Computed values

Ca3BSb [Pm-3m] / DFT-r2SCAN / modulus of rigidity: 13 GPa / E: 35 GPa
θ-Al2O3, temperature: 300 / Boltzmann equation in r²SCAN / r²SCAN-calculated mean κ_ph at 300 K: 37.9 W m-1 K-1 / κ_lat along the lowest-conductivity axis (T = 300 K, BTE, r²SCAN): 28.23 W m-1 K-1 / max-to-min anisotropy ratio of the phonon thermal conductivity at 300 K from r²SCAN BTE calculations: 1.76 / average frequency-normalised phonon linewidth at 300 K (Boltzmann transport, r2SCAN): 0.71 % / ratio of coherence conductivity κ_c to total lattice thermal conductivity κ_L at 300 K (BTE with the r2SCAN functional): 1.16 % [experiment: Al2O3 (phase not stated): thermal conductivity 0.29 W/(cm K) (ceramic, 293 K, 99% pure)]
K2PtS2 [Immm] / r²SCAN+rVV10 / modulus of rigidity: 23 GPa / E: 60 GPa
Li5RhN4 [P4/m], spin-orbit: if heavy / r²SCAN with the coupling to phonons / Sommerfeld coefficient γ (r2SCAN, SOC-corrected where applicable): 8.41 mJ/(mol K²)
yttrium beryllium aluminum silicide (Y4Be4Al3Si) [P-6m2, #187] / DFT-r2SCAN / bulk resistivity at room temperature: 46.1 uOhm cm
MnGeN2 [Pna2_1, #33] / DFT-r2SCAN / formation energy: -0.40 eV atom⁻¹
Cs2Pt [P63/mmc], no spin / r²SCAN+rVV10 / density: 7.08 g cm⁻³ / energy of cohesion: 2.65 eV atom⁻¹
Rb-Zn-Tl-Sn compound Rb6ZnTl6Sn6 [R-3, #148], (01-12) surface / DFT-r2SCAN (remark: perhaps lowered by a distortion) / γ_surf: 0.24 J m-2